Task: estimate the r²SCAN result for V_N^0 (next to 4 In and 2 Sc) in Sc2In3GaN6 [C2/m, #12] (36-atom cell, chemical potentials of the pure elements).
Answer: energy of formation 2.45 eV

Task: estimate the LDA result for a neutral Si-on-C antisite in Ti4SiC2Sb [P-6m2] (32-atom cell, from the pure elements) (remark: doubtful: it includes the strain energy of another functional's geometry).
Answer: energy of formation 2.44 eV

Task: estimate the r2SCAN+rVV10 result for V_Ra^0 in Ra2YOsO6 [I4/mmm, #139] (40-atom cell, chemical potentials of the pure elements) (remark: not the ground state).
Answer: energy of formation 6.75 eV

Task: estimate the r²SCAN result for a neutral Ca-on-Pb antisite in CaPbHf2O6 [Imm2] (40-atom cell, from the pure elements).
Answer: energy of formation -4.36 eV

Task: estimate the PBEsol result for Bi_Sc^0 in Sc2Sn3Bi [I41/amd, #141] (24-atom cell, chemical potentials of the pure elements).
Answer: energy of formation 2.48 eV

Q: What does PET-OMat-S (machine-learned potential) give for Nb_W^0 in Nb2WMo3 [Cmmm, #65] (36-atom cell, chemical potentials of the pure elements)?
A: The energy of formation is -0.04 eV.

Task: estimate the r2SCAN+D4+SOC result for a neutral As-on-In antisite (site 4 of 7) in In7PAs4Sb2 [P1] (28-atom cell, from the pure elements) (remark: doubtful: it includes the strain energy of another functional's geometry).
Answer: energy of formation 2.00 eV

Task: estimate the r²SCAN result for V_Ti^0 (site 1 of 2) in Ba3Ti4O9 [R-3m, #166] (32-atom cell, chemical potentials of the pure elements).
Answer: energy of formation 2.29 eV

Task: estimate the PBEsol result for V_Mg^0 (site 3 of 3) in Mg3S2Se [Cc, #9] (48-atom cell, chemical potentials of the pure elements) (remark: doubtful: the cell isn't fully relaxed).
Answer: energy of formation 5.74 eV

Q: What does HSE06 give for V_W^0 (site 2 of 3) in NbW6Mo [P4/mmm, #123] (32-atom cell, chemical potentials of the pure elements) (remark: doubtful: it includes the strain energy of another functional's geometry)?
A: The energy of formation is 5.49 eV.

Task: estimate the rVV10 result for V_Se^0 (site 1 of 4) in Sn3Ge5Se5Te3 [Cm, #8] (32-atom cell, chemical potentials of the pure elements).
Answer: energy of formation 2.05 eV

Q: What does HSE06 give for a neutral Sb vacancy in Ba7BiSb2O2 [I4/mmm] (24-atom cell, from the pure elements) (remark: doubtful: it includes the strain energy of another functional's geometry)?
A: The energy of formation is 4.24 eV.

Q: What does r²SCAN give for N_i^0 in Pt9Sn2Sb [P4/mmm, #123] (24-atom cell, chemical potentials of the pure elements)?
A: The energy of formation is 4.03 eV.

Q: What does rev-vdW-DF2 give for V_As^0 (site 2 of 2) in Al2AsSb [P3m1, #156] (32-atom cell, chemical potentials of the pure elements) (remark: doubtful: it includes the strain energy of another functional's geometry)?
A: The energy of formation is 3.68 eV.

Q: What does r²SCAN give for Ge_Co^0 in Fe6CoGe [P4/mmm, #123] (32-atom cell, chemical potentials of the pure elements)?
A: The energy of formation is 0.49 eV.

Q: What does PBEsol give for Si_Rh^0 in Zr2Rh3Si [R-3m, #166] (24-atom cell, chemical potentials of the pure elements)?
A: The energy of formation is 0.34 eV.

Q: What does HSE06 give for V_Si^0 (5-fold site) in CaNiSi3 [I4mm, #107] (25-atom cell, chemical potentials of the pure elements) (remark: doubtful: it includes the strain energy of another functional's geometry)?
A: The energy of formation is 1.02 eV.

Q: What does HSE06 give for a neutral S-on-Pb antisite in PbN2S2 [P212121] (40-atom cell, from the pure elements) (remark: doubtful: it includes the strain energy of another functional's geometry)?
A: The energy of formation is 2.43 eV.

Task: estimate the r2SCAN+SOC result for Pt_Rh^0 in V2RhPt [Cmmm, #65] (32-atom cell, chemical potentials of the pure elements).
Answer: energy of formation -0.46 eV

Q: What does rVV10 give for Ti_W^0 in TiW2NbSe8 [P-6m2, #187] (36-atom cell, chemical potentials of the pure elements)?
A: The energy of formation is -1.03 eV.

Task: estimate the r²SCAN result for a neutral Ga vacancy in Hf4GaN2 [P21/m] (28-atom cell, from the pure elements).
Answer: energy of formation 1.93 eV

Task: estimate the r²SCAN result for a neutral Pd-on-Nb antisite (next to 9 Nb and 5 Pd) in Nb5Pd2 [I4/mmm] (35-atom cell, Nb-rich).
Answer: energy of formation 1.01 eV

Task: estimate the r²SCAN result for Sn_Ag^0 in Pd9Ag2Sn [P4/mmm, #123] (24-atom cell, chemical potentials of the pure elements).
Answer: energy of formation -1.80 eV

Q: What does PBEsol give for V_N^0 (4-fold site) in LaCoN3 [P-1, #2] (30-atom cell, chemical potentials of the pure elements) (remark: doubtful: the cell isn't fully relaxed)?
A: The energy of formation is 1.81 eV.